Calculated properties

LDA on r²SCAN+rVV10 geometries gives a freestanding (010)-oriented ZrO₂ thin film 6 cation layers thick, cut from the ferroelectric orthorhombic Pca2_1 phase (polar axis c, 2×1 cell, bare, doped with 2 N for O and 1 O vacancy per 54 Å² cell, dopants in the middle layers) (remark: not checked against measurements; includes a rearrangement of a face) a N solution energy E_sol (NH₃ as source, H₂O as by-product) of 2.626 eV per N and a magnitude of the change in the vacuum-level step ΔE_vac due to doping of 0.01 eV. r²SCAN+rVV10 gives a freestanding (111)-oriented Hf₀.₅Zr₀.₅O₂ thin film 6 cation layers thick, cut from the ferroelectric orthorhombic Pca2_1 phase (polar axis c, Hf and Zr in alternate planes, with 1 × (OH⁻ added on the positive face and H⁺ added on the negative face), doped with 2 N for O and 1 O vacancy per 45 Å² cell, dopants in the outermost cation layer at the polarization's positive face) (remark: not checked against measurements; includes a lasting rearrangement of the host) a N solution energy E_sol (NH₃ as source, H₂O as by-product) of 2.182 eV per N.